Simulation summary

formula, space group, functional, result
FrZnVP₆O₁₈, P1, r2SCAN+U, computed band gap 1.8 eV
NbMn₄Ir, F-43m, r2SCAN meta-GGA, plasma frequency 2.00 eV; rms Fermi velocity 2.02 ×10⁵ m/s; resistivity times mean free path 26.6 ×10⁻¹⁶ Ω m²
Cs₄In₂S₅, P-1, r2SCAN+rVV10, bulk modulus 20 GPa
TiRhIrCu, Pmmm, r2SCAN meta-GGA, mean interband ε2 from 800 to 2500 nm 33
RbNaPtCl6, P312, r2SCAN+rVV10, nearest neighbours (Pt–Cl) 2.33 Å; nearest neighbours (Na–Cl) 2.74 Å; nearest neighbours (Rb–Cl) 3.23 Å
CdCoF6, R-3, r2SCAN+U, electron density of states mass 15 m_e; effective density of conduction states at 300 K 1.4e+21 per cm³; distance to the next conduction band of its spin 0.35 eV; hole mass 10 m_e; hole density of states mass 17 m_e; effective density of valence states at 300 K 1.7e+21 per cm³
messelite (Ca₂Fe(PO₄)₂·2H₂O), -, HSE06 hybrid DFT, computed least direct gap 4.26 eV
In₂CrBr₈, C2/m, r2SCAN+U+rVV10, electron effective mass 9.60 m_e
ScPdAg₂, Pmmn, r2SCAN meta-GGA, states at the Fermi level 0.42 per eV per atom
Sc₈Si₃Te₄Se, R-3m, r2SCAN meta-GGA, interband ε2 (3 eV) 9.6; interband ε2 (5 eV) 7.5
RbCoCl₃, P6₃/mmc, r2SCAN+U+rVV10 shifted to the HSE06 gap, onset of direct absorption at 1 per μm 4.42 eV; computed onset above band gap 0.12 eV; onset of direct absorption at 10 per μm 5.26 eV; direct absorption at 589 nm 0.00 per μm; efficiency of an ideal solar cell 0.5 μm thick by direct absorption 0.0 %
Hf₂MoAu, P4/mmm, r2SCAN meta-GGA, resistivity times mean free path along worst axis 11.1 ×10⁻¹⁶ Ω m²